Crystal  Symmetry  Functional  Remark  Heat of formation [eV per atom]
tetragonal ZrPd₂  I4/mmm, #139  MACE-MPA-0 (machine-learned potential)  -  -0.8
double perovskite LiLa₂RuO₆  -  SOGGA  not the ground state; doubtful: it includes the strain energy of another functional's geometry  -2.5
MgHfZrAg  P4mm  LDA  -  -0.1
tetragonal KAg₂SbSe₄  I4̄2m, #121  HSE06  -  -0.5
YAg5As  P4/mmm  PBEsol  -  0.0
monoclinic ZrNbVN₃  Cm, #8  r2SCAN+SOC  -  -1.3
monoclinic Bi₂AsSeS  C2/m, #12  TM  -  -0.3
AuNCO  Cmcm  HSE06+D3(BJ)  -  0.5
Pb2CdI6  P-31m  SCAN+rVV10  -  -0.9
trigonal Cd₂Al₂Se₅  P3̄m1, #164  TM  doubtful: it includes the strain energy of another functional's geometry  -0.6
trigonal SnPt₃S₈  P3̄m1, #164  HSE06+D3(BJ)  -  -0.5
rhombohedral Lu₂NS  R3m, #160  r2SCAN  -  -2.0
rhombohedral InGa₃BAs₅  R3m, #160  r2SCAN  -  -0.2
monoclinic Na₂In₃Br₄Cl  C2/m, #12  PET-MAD-S 1.6 (machine-learned potential)  -  -1.3
orthorhombic LaNi₄Zn  Cmmm, #65  PBEsol  -  -0.3
tetragonal BaAlAu₂Zn  I4̄m2, #119  LDA  -  -0.5
tetragonal HfTi₅C₃N₃  P4mm, #99  r2SCAN+SOC  -  -1.5
tetragonal CaIrPtSi₂  I4̄m2, #119  PBEsol  -  -0.9
orthorhombic Zn₂Sn₂SSe₂Te  Pmm2, #25  LDA  doubtful: it includes the strain energy of another functional's geometry  -0.3
trigonal EuLaZn₃In  P3m1, #156  PBEsol  -  -0.4
tetragonal AuAg₂Sn  I4̄m2, #119  PET-OMat-S (machine-learned potential)  -  -0.1
trigonal Ga₄P₂AsSb  P3m1, #156  MACE-MPA-0 (machine-learned potential)  -  -0.3
rhombohedral Na₃Ag₃As₂  R3̄m, #166  r2SCAN  -  -0.3
Ba3Zn3SbAs2H3  R3  HSE06  -  -0.8